## BeZn$_{4}$SeTe$_{4}$ in Imm2, +0.5% biaxial strain in the (100) plane
DFT-r2SCAN results
static dielectric constant κ: 10.1